According to hybrid DFT (HSE06), monoclinic Ba2HgSOBr2 (space group Cm) (remark: doubtful: the cell and its end members may not have kept one structure) has a formation energy referenced to the C2/m phases of Ba2HgO2Br2 and Ba2HgS2Br2 of 44.65 meV per atom.